First-principles data

reaction of TiF₄ with PH₃ to form Ti(PH₂)F₃ and HF in the gas phase by ωB97X-D3(BJ) → distance between the newly bonded Ti and P atoms in the first product 2.41 angstrom, Mayer bond order (MBO) of the newly formed Ti–P bond in the first product 1.09, Hirshfeld atomic charge of titanium in product 1 0.67 e, length of the newly formed H–F bond in the second product 0.93 angstrom, Mayer bond order (MBO) of the newly formed H–F bond in the second product 0.97
RhSi [Pnma], one Br atom captured by the Rh monovacancy, Br neighboring 6 Si and 1 Rh, vacancy creation included, reference states: Br₂(g) for added Br, elemental rhodium for removed Rh by DFT-r2SCAN (remark: not checked against measurements) → dissolution energy neglecting zero-point vibrations 5.14 eV, solution energy E_sol including zero-point energy 5.17 eV
zinc-blende ZnS [F4̄3m], Mn substituting for Zn, lowest-energy structure taken separately for each charge by DFT-HSE06 (remark: not checked against measurements) → formation energy change ΔE_form of the defect in charge state 0 for a -1.5% hydrostatic change in cell volume 34 meV, formation energy change ΔE_form of the defect in charge state 0 for a +1.5% hydrostatic change in cell volume -33 meV, change in defect formation energy at -2% biaxial strain in the (001) plane for charge state 0 33 meV, change in defect formation energy at +2% biaxial strain in the (001) plane for charge state 0 -40 meV, formation energy change ΔE_form of the defect in charge state 0 (uniaxial stress ∥ [110], -1% strain) 9 meV, formation energy change ΔE_form of the defect in charge state 0 (uniaxial stress ∥ [110], +1% strain) -10 meV
F-43m phase of AlAs with Cd-for-Al substitution at 6.25% of the Al positions (doping level 1.4×10²¹ cm⁻³), neutral dopants in a periodic supercell, undoped r2SCAN lattice parameters, without SOC by HSE06 on r2SCAN geometries (remark: not checked against measurements; the mass is rough, as the band is strongly mixed) → doped-to-undoped band velocity ratio at the Fermi surface, corrected for supercell band folding 0.98